DFT results

According to HSE06, Ge_Zr-Ge_Zr in monoclinic ZrO2 (charge -1, spin 1/2, about C1 symmetry, nucleus: O with 1 Ge at 1.83 Å and 2 Zr at 2.11 to 2.18 Å, 1.83 Å from the atom with the most spin) (remark: this charge is never the stable one) has a principal ¹⁷O hyperfine value (smallest in size) of -39.9 MHz, a principal ¹⁷O hyperfine value (middle in size) of -40.4 MHz, a principal ¹⁷O hyperfine value (largest in size) of -74.2 MHz and a core-polarization part of the isotropic ¹⁷O hyperfine coupling of 8.46 MHz. At the HSE06 level, Y on Hf's site next to Y on Hf's site in monoclinic HfO2 (P21/c) (charge -1, spin 1/2, about C1 symmetry, nucleus: O with 1 Hf at 2.09 Å and 2 Y at 2.26 to 2.33 Å, with the most spin) (remark: a lower, rearranged state exists) shows a principal ¹⁷O hyperfine value (smallest in size) of 80.6 MHz, a principal ¹⁷O hyperfine value (middle in size) of 80.8 MHz, a principal ¹⁷O hyperfine value (largest in size) of -285 MHz and a core-polarization part of the isotropic ¹⁷O hyperfine coupling of 103 MHz. According to HSE06, Ni_i in alpha-Al2O3 (charge +2, spin 1, about S6 symmetry, nucleus: O with 4 Al at 1.85 to 1.99 Å, 4.62 Å from the atom with the most spin, mean of 6 alike) has a principal ¹⁷O hyperfine value (smallest in size) of -0.36 MHz, a principal ¹⁷O hyperfine value (middle in size) of -0.36 MHz, a principal ¹⁷O hyperfine value (largest in size) of -1.11 MHz and a core-polarization part of the isotropic ¹⁷O hyperfine coupling of 0.11 MHz. At the HSE06 level, N_O-V_O in cubic Y2O3 (Ia-3) (charge 0, spin 1/2, about C1 symmetry, nucleus: O with 4 Y at 2.22 to 2.35 Å, 2.22 Å from the atom with the most spin) shows a principal ¹⁷O hyperfine value (smallest in size) of -9.56 MHz, a principal ¹⁷O hyperfine value (middle in size) of -10.1 MHz, a principal ¹⁷O hyperfine value (largest in size) of -19.2 MHz and a core-polarization part of the isotropic ¹⁷O hyperfine coupling of 2.20 MHz. According to HSE06, Ge_Ga-N_O in beta-Ga2O3 (charge +1, spin 1/2, on the Ga site with 4 O at a mean 1.84 Å and the O site with 3 Ga at a mean 1.87 Å, about C1 symmetry, nucleus: O with 3 Ga at 1.85 to 1.95 Å, 2.66 Å from the atom with the most spin) has a principal ¹⁷O hyperfine value (smallest in size) of -10.9 MHz, a principal ¹⁷O hyperfine value (middle in size) of -10.9 MHz, a principal ¹⁷O hyperfine value (largest in size) of -44.3 MHz and a core-polarization part of the isotropic ¹⁷O hyperfine coupling of 9.18 MHz. According to HSE06, S_O in rock-salt MgO (charge +3, spin 1/2, about C1 symmetry, nucleus: O with 6 Mg at 2.10 to 2.17 Å, 2.84 Å from the atom with the most spin) (remark: this charge is never the stable one) has a principal ¹⁷O hyperfine value (smallest in size) of 1.96 MHz, a principal ¹⁷O hyperfine value (middle in size) of 2.12 MHz, a principal ¹⁷O hyperfine value (largest in size) of -40.6 MHz and a core-polarization part of the isotropic ¹⁷O hyperfine coupling of 12.0 MHz. At the HSE06 level, Li_Zn-N_O in wurtzite ZnO (charge -1, spin 1/2, about C3v symmetry, nucleus: O with 1 Li at 1.92 Å and 3 Zn at 1.93 to 1.94 Å, 3.35 Å from the atom with the most spin, mean of 3 alike) shows a principal ¹⁷O hyperfine value (smallest in size) of -0.41 MHz, a principal ¹⁷O hyperfine value (middle in size) of -0.43 MHz, a principal ¹⁷O hyperfine value (largest in size) of -3.94 MHz and a core-polarization part of the isotropic ¹⁷O hyperfine coupling of 0.77 MHz.